Calculated properties

We ran PBE+U on Mg3CoO4 (Pm-3m) and found that its highest magnetic moment on any atom is 2.51 μB, its μ_0M_s is 0.00 T and its energy of the lowest non-ferromagnetic order relative to the ferromagnetic state is -107 meV per magnetic atom.